Simulation summary

compound  case  method  remark  result
clean (110) facet of NiAl  ordered monolayer of the carboxylic acid C11H5F17O2 (R-COOH → RCOO* + ½ H2, R = 1H,1H,2H,2H-perfluorodecyl)  BEEF-vdW on rev-vdW-DF2 geometries  this kind of calculation missed its lab check  packing density with the lowest energy per molecule among 2.47, 2.89 and 3.46 2.89 molecules/nm²
pristine m-HfO$_{2}$(001)  ordered monolayer of the phosphonic acid C11H26NO3P (R-PO(OH)2 → RPO3H* + H*, R = 11-aminoundecyl, H* on a surface anion)  BEEF-vdW on rev-vdW-DF2 geometries  this kind of calculation missed its lab check; at one density or more, protons moved, so the layer isn't quite the equation's product; at one density or more, includes a rearrangement of the surface  surface coverage giving the lowest energy per molecule, out of 2.53 and 3.79 2.53 molecules/nm²
Cu(110) (clean surface)  ordered monolayer of the thiol C18H38S (R-SH → RS* + ½ H2, R = octadecyl)  rev-vdW-DF2  this kind of calculation missed its lab check; without the metal adatoms that real thiolates bind  packing density with the lowest energy per molecule among 3.72, 4.46 and 5.58 4.46 molecules/nm²
clean (100) facet of ZrN  ordered monolayer of the thiol C18H38S (R-SH → RS* + ½ H2, R = octadecyl)  r2SCAN+rVV10 on rev-vdW-DF2 geometries  this kind of calculation missed its lab check  packing density with the lowest energy per molecule among 3.18, 3.82 and 4.77 3.82 molecules/nm²
bare CoSi2(111), ending in a Si-Co-Si trilayer  ordered monolayer of the amine C8H19N (R-NH2 → RNH2*, R = octyl)  r2SCAN+rVV10 on rev-vdW-DF2 geometries  this kind of calculation missed its lab check; at one density or more, not every molecule is bonded to the surface  packing density with the lowest energy per molecule among 3.28, 4.1 and 5.47 3.28 molecules/nm²
bare rutile GeO2(110)  ordered monolayer of the amine C4H11N (R-NH2 → RNH2*, R = butyl)  rev-vdW-DF2  this kind of calculation missed its lab check; sensitive to the slab's thickness; at one density or more, not every molecule is bonded to the surface  packing density with the lowest energy per molecule among 2.8, 3.74 and 4.2 2.80 molecules/nm²
Co(0001) (clean surface)  ordered monolayer of the phosphonic acid C18H39O3P (R-PO(OH)2 → RPO3* + H2, R = octadecyl)  BEEF-vdW on rev-vdW-DF2 geometries  this kind of calculation missed its lab check  packing density with the lowest energy per molecule among 3.17, 3.81 and 4.76 4.76 molecules/nm²
Ta(110) (clean surface)  ordered monolayer of the carboxylic acid C12H24O3 (R-COOH → RCOO* + ½ H2, R = 11-hydroxyundecyl)  optB88-vdW on rev-vdW-DF2 geometries  this kind of calculation missed its lab check; at one density or more, a carboxylate has bent over, and binds through its carbon too  packing density with the lowest energy per molecule among 3.72, 4.35 and 5.21 3.72 molecules/nm²
bare Al(111)  ordered monolayer of the thiol C6HF5S (R-SH → RS* + ½ H2, R = pentafluorophenyl)  BEEF-vdW on rev-vdW-DF2 geometries  this kind of calculation missed its lab check  packing density with the lowest energy per molecule among 2.9, 3.63 and 4.15 2.90 molecules/nm²
bare Ru(0001)  ordered monolayer of the phosphonic acid C6H2F5O3P (R-PO(OH)2 → RPO3H* + ½ H2, R = pentafluorophenyl)  optB88-vdW on rev-vdW-DF2 geometries  this kind of calculation missed its lab check  packing density with the lowest energy per molecule among 2.65, 3.17 and 3.97 3.97 molecules/nm²
W(110) (clean surface)  ordered monolayer of the carboxylic acid C12H24O3 (R-COOH → RCOO* + ½ H2, R = 11-hydroxyundecyl)  BEEF-vdW on rev-vdW-DF2 geometries  this kind of calculation missed its lab check; at one density or more, a carboxylate has bent over, and binds through its carbon too  packing density with the lowest energy per molecule among 3.54, 4.04 and 4.72 4.04 molecules/nm²
Rh(111) (clean surface)  ordered monolayer of the carboxylic acid C12H22O2 (R-COOH → RCOO* + ½ H2, R = undec-10-enyl)  rev-vdW-DF2  this kind of calculation missed its lab check  packing density with the lowest energy per molecule among 4.02, 4.6 and 5.36 4.60 molecules/nm²